Simulation summary

1. glassy HfF$_4$, reaction Hf(acac)4* → Hf vacancy + Hf(acac)4(g) at a top Hf atom (originally bonded to 6 F), 1.39 nm² supercell: ωB97M-V//r²SCAN+rVV10 (remark: not checked against measurements; a state may be metastable; crowded by its periodic images; includes a rearrangement of the surface; one site of one small amorphous model) desorption energy of the etch product 3.08 eV
2. fluorinated (110) surface of rutile SnO$_2$ bearing 9.3 F atoms per nm², reaction SnH2* + 2 F* → Sn vacancy + SnH2F2(g) at a top Sn atom (originally bonded to 5 O and 1 F), 1.29 nm² supercell: r²SCAN+rVV10 (remark: not checked against measurements; a state may be metastable; sensitive to the slab's thickness) desorption energy of the etch product 3.45 eV
3. fluorinated m-HfO$_2$($\bar{1}$11) with 18.3 F/nm², reaction Hf(NH2)3* + F* → Hf vacancy + HfF(NH2)3(g) at a top Hf atom (originally bonded to already come out onto the surface, 6.3 Å from its site, and has 6 F), restructured surface, 1.31 nm² supercell: rev-vdW-DF2//r²SCAN+rVV10 (remark: not checked against measurements; the surface has many rebuilt forms, and lower ones may exist; the surface is metastable, as it has a lower form) desorption energy of the etch product 3.35 eV
4. NiCl$_2$ (10$\bar{1}$4), reaction Ni(NH3)2* + 2 Cl* → Ni vacancy + NiCl2(NH3)2(g) at a top Ni atom (originally bonded to 5 Cl), 1.44 nm² supercell: RPBE//r²SCAN+rVV10 (remark: not checked against measurements; another spin state is close in energy) desorption energy of the etch product 0.46 eV
5. glassy AlOF, reaction Al(C2H5)2* + F* → Al vacancy + AlF(C2H5)2(g) at a top Al atom (originally bonded to 4 F and 2 O), restructured surface, 1.39 nm² supercell: rev-vdW-DF2//r²SCAN+rVV10 (remark: not checked against measurements; a state may be metastable; one site of one small amorphous model) desorption energy of the etch product 3.44 eV
6. δ-ZnCl2(100), reaction Zn(OCH3)2* → Zn vacancy + Zn(OCH3)2(g) at a top Zn atom (originally bonded to 4 Cl), 1.82 nm² cell: RPBE//r²SCAN+rVV10 (remark: not checked against measurements) desorption energy of the etch product 1.77 eV
7. amorphous Al$_2$O$_3$ film surface carrying 7.2 fluorine atoms per nm², reaction Al(CH3)3* → Al vacancy + Al(CH3)3(g) at a top Al atom (originally bonded to 2 O and 2 F), 1.11 nm² supercell: ωB97M-V//r²SCAN+rVV10 (remark: not checked against measurements; a state may be metastable; one patch of a glass that a learned potential made; the surface is metastable, as it has a lower form) desorption energy of the etch product 1.50 eV
8. five-coordinate site of ScF$_3$(100), reaction Sc(HCOO)* + 2 F* → Sc vacancy + ScF2(HCOO)(g) at a top Sc atom (originally bonded to 5 F), 1.62 nm² supercell: ωB97M-V//r²SCAN+rVV10 (remark: not checked against measurements; the vacancy's form may be peculiar to r2SCAN+rVV10) desorption energy of the etch product 5.90 eV
9. YF$_3$ (010), reaction Y(CH3)3* → Y vacancy + Y(CH3)3(g) at a top Y atom (originally bonded to 8 F), 1.66 nm² supercell: RPBE//r²SCAN+rVV10 (remark: not checked against measurements) desorption energy of the etch product 1.36 eV
10. α-AlF$_3$(01$\bar{1}$2) decorated with a single added AlF$_3$ unit, reaction AlH2* + F* → AlH2F(g) at the added Al atom (originally bonded to 5 F), 1.92 nm² supercell: r²SCAN+rVV10 (remark: not checked against measurements; a state may be metastable) desorption energy of the etch product 2.89 eV
11. HfF$_4$ (100), reaction Hf(NMe2)4* → Hf vacancy + Hf(NMe2)4(g) at a top Hf atom (originally bonded to 6 F), 1.52 nm² supercell: ωB97M-V//r²SCAN+rVV10 (remark: not checked against measurements) desorption energy of the etch product 3.90 eV
12. BaF2(111), reaction Ba(acac)* + F* → Ba vacancy + BaF(acac)(g) at a top Ba atom (originally bonded to 7 F), 1.48 nm² cell: rev-vdW-DF2//r²SCAN+rVV10 (remark: not checked against measurements) desorption energy of the etch product 4.91 eV
13. bare wz-ZnO(10$\bar{1}$0), reaction ZnCl2(py)* + 2 H* (on O) → Zn vacancy holding 2 H + ZnCl2(py)(g) (py = pyridine) at a top Zn atom (originally bonded to 3 O), 1.34 nm² supercell: rev-vdW-DF2//r²SCAN+rVV10 (remark: not checked against measurements; a state may be metastable) desorption energy of the etch product 2.71 eV
14. fluorinated anatase TiO$_2$(101) at an F density of 10.3 per nm², reaction Ti(hfac)3* + F* → Ti vacancy + TiF(hfac)3(g) at a top Ti atom (originally bonded to 4 O and 2 F), 1.16 nm² supercell: r²SCAN+rVV10 (remark: not checked against measurements; a state may be metastable; crowded by its periodic images; the last uptake includes an O atom's return to its site) desorption energy of the etch product 2.56 eV
15. bare bixbyite In2O3(111), reaction InCl3(py)2* + 3 H* (on O) → In vacancy holding 3 H + InCl3(py)2(g) (py = pyridine) at a top In atom (originally bonded to 5 O), 1.78 nm² cell: rev-vdW-DF2//r²SCAN+rVV10 (remark: not checked against measurements; a state may be metastable) desorption energy of the etch product 2.42 eV
16. LaF$_3$ (0001), reaction La(py)2* + 3 F* → La vacancy + LaF3(py)2(g) (py = pyridine) at a top La atom (originally bonded to 9 F), 1.33 nm² supercell: RPBE//r²SCAN+rVV10 (remark: not checked against measurements; a state may be metastable) desorption energy of the etch product 0.85 eV